Calculated properties

KLiMoO4 (No. 9) was studied in r2SCAN meta-GGA, where its average volume per atom equals 17 Å3/atom.
AgF11Te2 (No. 46) was studied in r2SCAN meta-GGA, where its average volume per atom equals 17 Å3/atom.
Within r2SCAN meta-GGA, CmCr2B6 (No. 71) is found to have an average volume per atom of 9 Å3/atom.
Within r2SCAN+rVV10, Ac3K4NdS8 (No. 166) is found to have an average volume per atom of 30 Å3/atom.